Simulation summary

Task: estimate the SCAN+rVV10 result for PbPo [F-43m, No. 216].
Answer: formation energy 0.05 eV/atom

Task: estimate the DFT (PBEsol) result for CoRb2F4 [I4/mmm, No. 139] (uniaxially strained by +1% along [110]).
Answer: net magnetic moment 0.43 μB/atom

Q: What does optB86b-vdW give for IrBa2O6 [Fm-3m, No. 225] (+4.5% biaxial strain in (110), no Poisson relaxation)?
A: The density of states within about 0.2 eV of the Fermi level is 0.708 states/eV per atom.

Q: What does DD-r²SCANH give for thiourea (CH4N2S) [Pnma, No. 62] (at 6 GPa)?
A: The calculated band gap is 5.15 eV.

Q: What does SCAN+rVV10 give for Mo2BaO4 [Imma, No. 74]?
A: The largest spin moment on one atom is 2.264 μB.

Task: estimate the B3PW91 result for HfZrN2O [I4mm].
Answer: calculated band gap 3.22 eV

Task: estimate the DFT-LDA result for AlCuPt [Imma, No. 74] (using the RuCuAl cell parameters).
Answer: density of states within about 0.2 eV of the Fermi level 0.378 states/eV per atom

Q: What does DFT (PBEsol) give for PbCs2F6 [Fm-3m, No. 225] (using the Cs2SnF6 cell parameters)?
A: The mean electron effective mass is 1.06 m_e.